1. gaseous C2H5, name: ethyl radical: ωB97M-V without VV10//ωB97X-D3(BJ) (remark: not checked against measurements) mean static electronic polarisability 4.24 Å3
2. gaseous Cu(CNMe), name: (methyl isocyanide)copper: ωB97M-V without VV10//ωB97X-D3(BJ) (remark: not checked against measurements) mean static electronic polarisability 14.0 Å3